## gaseous CH3CH2SSCH2
ωB97M-V//ωB97X-D3(BJ) results
remark: not checked against measurements
adiabatic electron affinity: 1.50 eV

## gaseous H11Si6 (SMILES [SiH]1[SiH2][SiH2][SiH2][SiH2][SiH2]1)
ωB97M-V//ωB97X-D3(BJ) results
remark: not checked against measurements
adiabatic electron affinity: 2.48 eV

## gaseous Ir(MeCp)(C4H6), name: (butadiene)(methylcyclopentadienyl)iridium
PBE0-D3(BJ)//ωB97X-D3(BJ) results
remark: not checked against measurements; the ion is at best metastable
adiabatic electron affinity (the anion is rearranged): -0.76 eV
anion vertical detachment energy (the anion is rearranged): 1.30 eV

## gaseous iPr, name: isopropyl radical
r²SCAN-D4//ωB97X-D3(BJ) results
remark: this method's mean absolute error is over its lab check's limit; more diffuse functions might bind the anion more; the ion is at best metastable
adiabatic electron affinity: -0.42 eV

## gaseous In(C5Me5)Me, name: methyl(pentamethylcyclopentadienyl)indium
ωB97M-V//ωB97X-D3(BJ) results
remark: not checked against measurements; a structure keeps a stray imaginary mode
adiabatic electron affinity (the anion is rearranged): 1.66 eV
anion vertical detachment energy (the anion is rearranged): 2.41 eV

## gaseous CF3CH2OCF2CHF2, name: 1,1,2,2-tetrafluoroethyl 2,2,2-trifluoroethyl ether
B2GP-PLYP-D3(BJ)//ωB97X-D3(BJ) results
remark: not checked against measurements
adiabatic electron affinity (the anion is in loosely held pieces): 0.92 eV
anion vertical detachment energy (the anion is in loosely held pieces): 5.51 eV

## gaseous Mn(O2CH)2, name: bis(formato)manganese
ωB97M-V//ωB97X-D3(BJ) results
remark: not checked against measurements; a ground state's spin is unsure
adiabatic electron affinity: 0.44 eV
anion vertical detachment energy: 1.55 eV

## gaseous GaMe2(NC4H8), name: dimethyl(pyrrolidino)gallium
ωB97M-V//ωB97X-D3(BJ) results
remark: not checked against measurements; the ion is at best metastable
adiabatic electron affinity: -0.20 eV
anion vertical detachment energy: 0.64 eV

## gaseous NMe2, name: dimethylaminyl radical
PBE0-D3(BJ)//ωB97X-D3(BJ) results
remark: this method's mean absolute error is over its lab check's limit
adiabatic electron affinity: 0.40 eV

## gaseous Ni(NH2)2, name: diamidonickel
PBE0-D3(BJ)//ωB97X-D3(BJ) results
remark: not checked against measurements; a structure keeps a stray imaginary mode
adiabatic electron affinity: 1.10 eV
anion vertical detachment energy: 1.09 eV

## gaseous GaH3(SMe2), name: (dimethyl sulfide)trihydridogallium
PBE0-D3(BJ)//ωB97X-D3(BJ) results
remark: not checked against measurements; the ion is at best metastable; a dipole-bound anion wouldn't show in this basis
adiabatic electron affinity (the anion is in loosely held pieces): -0.15 eV

## gaseous Hf(NMe2)3(OiPr), name: tris(dimethylamido)(isopropoxo)hafnium
r²SCAN-D4//ωB97X-D3(BJ) results
remark: not checked against measurements; the ion is at best metastable
adiabatic electron affinity: -0.51 eV
anion vertical detachment energy: 0.57 eV

## gaseous Ge, name: germanium atom
ωB97M-V//ωB97X-D3(BJ) results
remark: not checked against measurements; an atom's spin-orbit lowering may be too small
adiabatic electron affinity: 1.16 eV

## gaseous BMe3(OH2), name: aquatrimethylboron
r²SCAN-D4//ωB97X-D3(BJ) results
remark: not checked against measurements; the ion is at best metastable; a dipole-bound anion wouldn't show in this basis
adiabatic electron affinity (the anion is in loosely held pieces): -0.41 eV

## gaseous TeH(vinyl), name: hydrido(vinyl)tellurium
CCSD(T)//ωB97X-D3(BJ) results
remark: not checked against measurements; the ion is at best metastable
adiabatic electron affinity: -0.28 eV
anion vertical detachment energy: 1.06 eV

## gaseous HNSi, name: iminosilylene
B2GP-PLYP-D3(BJ)//ωB97X-D3(BJ) results
remark: more diffuse functions might bind the anion more; the ion is at best metastable
adiabatic electron affinity: -0.27 eV